First-principles data

| formula | method | remark | result |
|---|---|---|---|
| amorphous Zr89Al11 oxynitride with 12% N | r²SCAN with HSE06's shift | a learned potential made the glass | calculated band gap energy by the Tauc method 3.98 eV; refractive index at a wavelength of 633 nm 2.261 |
| non-crystalline Si₂₃.₉Al₁₅.₃O₄₀.₇N₂₀.₁ | r²SCAN with HSE06's shift | a learned potential made the glass | calculated band gap energy by the Tauc method 5.61 eV; refractive index at a wavelength of 633 nm 1.746 |
| amorphous Ge42Sb24Se34 | r²SCAN with HSE06's shift | a learned potential made the glass; this method failed a lab check: Tauc gap, between like materials | calculated band gap energy by the Tauc method 0.575 eV |
| amorphous La90Zr10 oxide | r²SCAN with HSE06's shift | a learned potential made the glass | calculated band gap energy by the Tauc method 4.96 eV; refractive index at a wavelength of 633 nm 2.082 |
| non-crystalline Zr-Sr-O (cation ratio Zr:Sr = 60:40) | r²SCAN with HSE06's shift | a learned potential made the glass | calculated band gap energy by the Tauc method 5.29 eV; refractive index at a wavelength of 633 nm 2.001 |
| non-crystalline Hf-Si-La-O (cation ratio Hf:Si:La = 55:36:9) | r²SCAN with HSE06's shift | a learned potential made the glass | calculated band gap energy by the Tauc method 5.83 eV; refractive index at a wavelength of 633 nm 1.859 |
| non-crystalline Si-Mg-Al-O (cation ratio Si:Mg:Al = 59:33:8) | r²SCAN with HSE06's shift | a learned potential made the glass | calculated band gap energy by the Tauc method 6.17 eV; refractive index at a wavelength of 633 nm 1.564 |
| non-crystalline Sn-Ge-In-O (cation ratio Sn:Ge:In = 43:29:28) | r²SCAN with HSE06's shift | a learned potential made the glass | calculated band gap energy by the Tauc method 2.54 eV; refractive index at a wavelength of 633 nm 2.015 |
| amorphous Sn75Ga16In9 oxide | r²SCAN with HSE06's shift | a learned potential made the glass | calculated band gap energy by the Tauc method 2.37 eV; refractive index at a wavelength of 633 nm 2.024 |
| non-crystalline Ba-doped SiO₂ (18 cation % Ba) | r²SCAN with HSE06's shift | a learned potential made the glass | calculated band gap energy by the Tauc method 6.37 eV; refractive index at a wavelength of 633 nm 1.539 |
| non-crystalline Si₃₅.₈O₄₉.₄N₁₄.₈ | r²SCAN with HSE06's shift | a learned potential made the glass | calculated band gap energy by the Tauc method 5.48 eV; refractive index at a wavelength of 633 nm 1.578 |
| non-crystalline Hf₃₂.₈Mg₄.₉O₄₆.₁N₁₆.₂ | r²SCAN with HSE06's shift | a learned potential made the glass | calculated band gap energy by the Tauc method 3.75 eV; refractive index at a wavelength of 633 nm 2.264 |
| non-crystalline Al-Ti-Zr-O (cation ratio Al:Ti:Zr = 50:28:22) | r²SCAN with HSE06's shift | a learned potential made the glass | calculated band gap energy by the Tauc method 4.45 eV; refractive index at a wavelength of 633 nm 2.023 |
| non-crystalline germanium-selenium-sulfur (48 at.% Ge, 45 at.% Se and 7 at.% S) | r²SCAN with HSE06's shift | a learned potential made the glass; this method failed a lab check: Tauc gap, between like materials | calculated band gap energy by the Tauc method 0.923 eV |
| non-crystalline Zr₂₂.₂Sr₁₆.₅Sc₂.₅O₄₇N₁₁.₈ | r²SCAN with HSE06's shift | a learned potential made the glass | calculated band gap energy by the Tauc method 3.81 eV; refractive index at a wavelength of 633 nm 2.113 |
| amorphous Zr56Hf17La17Y10 oxide | r²SCAN with HSE06's shift | a learned potential made the glass | calculated band gap energy by the Tauc method 5.17 eV; refractive index at a wavelength of 633 nm 2.129 |
| non-crystalline Si₂₁.₅Y₁₁.₆B₈.₃O₃₀.₅N₂₈.₂ | r²SCAN with HSE06's shift | a learned potential made the glass | calculated band gap energy by the Tauc method 4.59 eV; refractive index at a wavelength of 633 nm 1.886 |
| non-crystalline Ti-Hf-Ta-O (cation ratio Ti:Hf:Ta = 69:23:8) | r²SCAN with HSE06's shift | a learned potential made the glass | calculated band gap energy by the Tauc method 4.09 eV; refractive index at a wavelength of 633 nm 2.314 |
| non-crystalline germanium-antimony-tellurium-selenium (22 at.% Ge, 22 at.% Sb, 32 at.% Te and 24 at.% Se) | r²SCAN with HSE06's shift | a learned potential made the glass; this method failed a lab check: Tauc gap, between like materials | calculated band gap energy by the Tauc method 0.857 eV |
| non-crystalline B-Mg-Si-P-O (cation ratio B:Mg:Si:P = 41:24:21:14) | r²SCAN with HSE06's shift | a learned potential made the glass | calculated band gap energy by the Tauc method 7.11 eV; refractive index at a wavelength of 633 nm 1.531 |
| non-crystalline La-Sc-Hf-O (cation ratio La:Sc:Hf = 39:34:27) | r²SCAN with HSE06's shift | a learned potential made the glass | calculated band gap energy by the Tauc method 5.38 eV; refractive index at a wavelength of 633 nm 2.087 |
| non-crystalline Si-Ti-Al-B-O (cation ratio Si:Ti:Al:B = 51:22:21:6) | r²SCAN with HSE06's shift | a learned potential made the glass | calculated band gap energy by the Tauc method 4.60 eV; refractive index at a wavelength of 633 nm 1.666 |
| non-crystalline HZO (Zr:Hf = 86:14) | r²SCAN with HSE06's shift | a learned potential made the glass | calculated band gap energy by the Tauc method 5.09 eV; refractive index at a wavelength of 633 nm 2.185 |
| non-crystalline indium-germanium-tellurium (20 at.% In, 16 at.% Ge and 64 at.% Te) | r²SCAN with HSE06's shift | a learned potential made the glass; this method failed a lab check: Tauc gap, between like materials | calculated band gap energy by the Tauc method 0.606 eV |